formula; space group; system; method; remark; result
Si(110) (rest of the surface covered with H); -; "reaction GeCl3* + H* → GeCl2* + HCl(g) (elimination from an adsorbed fragment; the group's Cl leaves with the other site's H) at two bonded surface atoms (Si-GeCl3 and Si-H), simulation cell of area 1.25 nm²"; transition-state theory on HSE06-D3(BJ)//r²SCAN+rVV10 with a CCSD(T) cluster correction; "not checked against measurements; the saddle may be that of another motion"; "log10 of the rate constant of crossing the barrier in s⁻¹ (400 °C) -5.3; log10 of the rate constant of crossing the barrier in s⁻¹ (600 °C) -0.8; log10 of the rate constant of crossing the barrier in s⁻¹ (800 °C) 2.1; log10 of the rate constant of crossing the barrier in s⁻¹ (1000 °C) 4.0"
bixbyite yttrium sesquioxide; -; V_O-Ge_Y pair, charge -2, spin 1/2, on the Y site with 6 O at a mean 2.28 Å, about C1 symmetry, nucleus: O with 1 Ge at 1.93 Å and 3 Y at 2.23 to 2.34 Å, 1.93 Å from the atom with the most spin; hybrid DFT (HSE06); -; net p spin on the atom (in its PAW sphere) 0.031 electrons
scandium trialuminide (Al₃Sc); Pm3̄m; L1₂ structure, shear on (001) along [110], all other stresses relaxed; DFT (r2SCAN); -; strain energy (at 21% shear strain) 161.9 meV/atom
nitrogen vacancy near the interface of silicon (001) with Si₂N₂O; -; d = 1.4 Å from interface 1 into a-Si₂N₂O, local coordination 3 × Si; hybrid DFT (HSE06); "one site in one model; one charge is only metastable; this method missed its lab check; includes rebonding"; mass-weighted displacement ΔQ between the charge states (+1/0) 5.1 amu^½ Å
amorphous In-Zn mixed oxide with a molar In-to-Zn ratio of 1:3; -; "O atom (bonded to 1 In and 3 Zn; 3.01 Å from the defect) at interstitial H (charge -1; as a hydroxyl; nearest metals Zn at 2.4 Å, Zn at 2.9 Å, In at 2.9 Å, Zn at 2.9 Å and In at 3.0 Å)"; LAK on r²SCAN geometries; "such values missed their lab check; a learned potential made the glass; it may ionize in a larger cell; metals trap two of the electrons, and in HSE06 such forms are almost never as stable as charge +1; includes a lasting rearrangement of the glass"; quadrupole coupling C_Q of ¹⁷O -2.58 MHz
monoclinic zirconium(IV) oxide; P2₁/c; C_O center, O site type: 3 × Zr at mean 2.09 Å, spin polarization 1 μB at q = +5 and 0 μB at q = +4, metastable minimum used for q = +4; HISS + one-dimensional multiphonon theory with HSE06 coupling; "it has rearranged away from the named sites; one charge is never the lowest (negative U); other routes probably dominate; such values missed their lab check badly, and real capture can be far faster"; direct multiphonon capture cross-section at 300 K (electron capture at charge +5) 7.8e-16 cm²
bare GaAs(110); -; etch step CH3F(g) → CH3 (on 1 As) + F (on 1 Ga) (CH3F breaking its C-F bond), 1.35 nm² cell; rev-vdW-DF2//r²SCAN+rVV10; not checked against measurements; "adsorption energy before reaction (negative if bound) -0.34 eV; reaction energy (from the separated reactants to the product) -1.36 eV"
bare Rh(111); -; "band of the symmetric Rh-Ti stretch of Ti bonded to two Cl and four Rh (mixed with the symmetric Ti-Cl stretch of Cl bonded to Rh and Ti; one mode per cell) at the reacting site after the step TiCl3* → TiCl2* + Cl* (earlier: TiCl4 dissociates at its bond to Cl), 1.0 nm² cell"; rev-vdW-DF2; "not checked against measurements; the product may have lower forms"; infrared intensity (per cell, field normal to the surface) 11 km/mol
amorphous Ga-Zn mixed oxide with a molar Ga-to-Zn ratio of 5:1; -; "O atom (neighbours Ga at 1.91 Å (which has 5 O), Zn at 1.92 Å (5 O), Ga at 2.07 Å (5 O), Zn at 2.13 Å (5 O); 3.68 Å from the defect) at an O vacancy (charge 0; the missing O was bonded to 3 Ga; nearest metals Ga at 1.6 Å, Ga at 1.7 Å, Ga at 2.1 Å, Zn at 2.8 Å and Ga at 3.0 Å)"; r²SCAN with half a core hole; "such values missed their lab check; a learned potential made the glass"; "shift of the onset of the O K-edge absorption (relative to the same atom without the defect) -0.28 eV; shift of the centroid of the O K-edge absorption (relative to the same atom without the defect) 0.38 eV"
one adsorbed silver atom at a step with a triangular microfacet (B type) on the (111) surface of palladium; -; -; transition-state theory on RPBE with PBEsol's prefactor; "the same calculation in r2SCAN+rVV10 missed its lab check on barriers; the slab's magnetism may be an artefact; the prefactor is assumed, and may be tenfold off"; "rate per path of descending the step by exchange (25 °C) 79000 s⁻¹; rate per path of descending the step by exchange (100 °C) 2.3e+06 s⁻¹; rate per path of descending the step by exchange (250 °C) 1e+08 s⁻¹; rate per path of descending the step by exchange (400 °C) 8.6e+08 s⁻¹"
binding of neutral C₆H₆O₃ to [TaO(OH)₃(H₂O)₂] in water yielding [Ta(C₆H₅O₃)(OH)₄] and 2 H₂O; -; ligand, in any protonation state: maltolate; ωB97M-V/SMD//B3LYP-D4 with 12 explicit outer waters; not checked against measurements, and ωB97M-V/SMD's mean absolute error on binding constants is 2.5 log units; "log10 of the equilibrium constant at 25 °C 6.7; standard Gibbs energy of reaction at 25 °C -38.1 kJ/mol"
NiSi; Pnma; Al-Al pair (Al on Si's site), MnP type structure, 96-site supercell, 2.98 Å apart, on lattice sites 3.16 Å apart, sharing 2 host neighbours; DFT (r2SCAN); not checked against measurements; binding energy (positive if they attract) 0.013 eV
oxidation of the Ge–Si bond in SiGe (modeled by the cluster GeH₃-SiH₃) by H₂O₂ combined with NH₃ in aqueous solution; -; microsolvated by 3 additional waters, 1 M etchant with its components preassociated, oxidation via a stepwise route; ωB97M-V/SMD//B3LYP-D4; "this method missed its lab check; ωB97M-V's barriers for Ge and SiGe are far above those from measured etch rates"; "Gibbs energy barrier at 25 °C (largest rise from the reactants or any minimum reached first) 82.6 kJ/mol; log10 of the Eyring rate per bond in s⁻¹ (25 °C, 1 mol/L of preassociated etchant) -1.7"
adsorbate-free (111) surface of CoSi₂ with Si/Co/Si as its top three atomic layers; -; "In atom (in CH3In; bonded to C, and to 3 Si and 3 Co of the surface) of reacted InMe3 (split into CH3In (on Co and Si), CH3 (on Co and Si) and CH3 (on Si)), coverage = 0.91/nm2"; PBEsol ΔSCF on r²SCAN+rVV10 geometries; "not checked against measurements; other products may be lower"; core-level In 3d5/2 binding-energy shift (relative to In bonded to 3 C in gaseous InMe3, after adding the adsorbate-free surface's work function) -1.32 eV
the aqueous cleavage of the Si-Ge bond of Si(GeH3)(OH)2-GeH3 (a cluster model of SiGe) by HF; -; 4 further explicit waters, etchant at 1 mol/L, associative path; ωB97M-V/SMD//B3LYP-D4; "this method missed its lab check; ωB97M-V's barriers for Ge and SiGe are far above those from measured etch rates"; "gas-phase electronic part of the Gibbs energy barrier at 25 °C -8.5 kJ/mol; continuum solvation part of the Gibbs energy barrier at 25 °C -7.6 kJ/mol; zero-point part of the Gibbs energy barrier at 25 °C 8.6 kJ/mol; thermal enthalpy part of the Gibbs energy barrier at 25 °C -3.9 kJ/mol; entropic (-TΔS) part of the Gibbs energy barrier at 25 °C 64.3 kJ/mol"
clean RuO₂(110); -; ordered monolayer of the phosphonic acid C12H27O3P (R-PO(OH)2 → RPO3H* + H*, R = dodecyl, H* on a surface anion), molecules packed at 2.55 per nm², 1 to a cell; BEEF-vdW on rev-vdW-DF2 geometries; "this kind of calculation missed its lab check; r2SCAN+rVV10's magnetism here may be an artefact; such changes were mostly too negative; without spin, though the layer may be magnetic"; change in work function on coating -0.88 eV
amorphous In-Zn mixed oxide with a molar In-to-Zn ratio of 1:2; -; "O atom (bonded to 1 In and 3 Zn; 4.00 Å from the defect) at interstitial H (charge +1; as a hydroxyl; nearest metals Zn at 2.4 Å, Zn at 2.5 Å, Zn at 2.6 Å, Zn at 2.7 Å and In at 2.7 Å)"; LAK on r²SCAN geometries; "such values missed their lab check; a learned potential made the glass"; quadrupole coupling C_Q of ¹⁷O -2.75 MHz
interstitial C near the interface of Al2O3 on 4H-SiC(0001); -; 0.5 Å into the amorphous Al2O3 from interface 2, the C face, (000-1), of 4H-SiC against Al2O3, bonded to 1 C + 3 Si at charge +2, bonded to 2 Al + 1 C + 1 Si at charge -4; hybrid DFT (HSE06); "one site in one model; a metastable level; includes a wider rearrangement of the stack; involves a charge that breaks a bond of the interface's own; not converged with the cell's size; this method missed its lab check; includes rebonding"; "vertical level above valence band of 4H-SiC (charge 0 to -1) 3.52 eV; relaxation energy after the vertical transition (charge 0 to -1) 1.47 eV; mass-weighted displacement ΔQ between the charge states (0/-1) 10.5 amu^½ Å"
titanium disilicide (TiSi₂); Fddd; interstitial argon diffusion, resting state: Ar_Si + kicked-out Si, ∥ [001] (fastest direction), cell setting a ≤ b ≤ c; PBEsol + harmonic transition-state theory on rescaled r²SCAN geometries and vibrations; "not checked against measurements; the small cell strains the interstitial, raising its energy; the small cell strains the saddle, raising its energy; one saddle of the network is mostly a move of host atoms, with an assumed prefactor; an unconverged hop may be higher; a lower path may have been missed; most of the impurity would be trapped at vacancies, so a measured diffusivity would be lower"; "log10 of the diffusivity in m²/s (100 °C) -18.7; log10 of the diffusivity in m²/s (400 °C) -13.7; log10 of the diffusivity in m²/s (800 °C) -11.4; activation energy of diffusion (Arrhenius slope at 400 °C) 0.82 eV; log10 of the diffusion prefactor D0 in m²/s (400 °C) -7.5"
otherwise H-passivated Ge(001)-2×1 surface; -; "reaction SiH3CH3(g) → SiH2CH3* + H* (dissociative adsorption; SiH2CH3 goes to the Ge atom and H to the Sn atom) at the two atoms of one dimer (bare Ge and bare Sn), surface supercell of 2.56 nm²"; RPBE//r²SCAN+rVV10; r2SCAN+rVV10 missed its lab check on barriers; "activation barrier (from the adsorbed state) 0.88 eV; transition-state energy (relative to the separated reactants) 1.10 eV; reverse barrier 1.62 eV; overall barrier (largest rise from any state to a later one) 1.10 eV"
amorphous Ga-Zn mixed oxide with a molar Ga-to-Zn ratio of 2:1; -; Ga atom (bonded to 4 O at 1.81 to 1.85 Å), defect-free, melt-quenched sample 3; LAK on r²SCAN geometries; "such values missed their lab check; a learned potential made the glass; the sign means little, as η is near 1"; quadrupole coupling C_Q of ⁷¹Ga 5.7 MHz
monoclinic hafnium(IV) oxide; -; Hᵢ-Sn_Hf pair, net magnetization 1 μB (q = 0), 0 μB (q = -1), metastable geometry for q = 0; DD-r²SCAN; "one charge is never the lowest (negative U); it has rearranged away from the named sites; one vibration describes it poorly; the host also self-traps holes; such barriers missed their lab check, and real ones can be far lower"; "classical capture barrier from the configuration-coordinate curves (hole capture at charge -1) 0.59 eV; Marcus capture barrier (hole capture at charge -1) 0.23 eV"
Ru2Al3; I4/mmm; La migration by the vacancy mechanism, on Ru's site, paired with a vacancy of Ru; RPBE on r²SCAN geometries; "not checked against measurements; activation energies built on it missed their lab check"; "migration barrier (within the (001) plane) 3.76 eV; upper bound on the migration barrier (in all three dimensions) 7.63 eV; top of the highest hop in which the guest moves (above the lowest guest-vacancy pair) 3.76 eV"
bare TiN(100); -; "N atom (in H6NSi2; bonded to 2 Si, and to Ti of the surface) of the adsorbed product of the step SiH3(NSi2H6) → SiH3* + NSi2H6*, coverage 0.86 per nm²"; RPBE ΔSCF on r²SCAN+rVV10 geometries; "not checked against measurements; the program warned about the relaxation's electronic state; the product may have lower forms"; core-level N 1s binding-energy shift (relative to N bonded to 3 Si in gaseous SiH3(NSi2H6), after adding the adsorbate-free surface's work function) -3.49 eV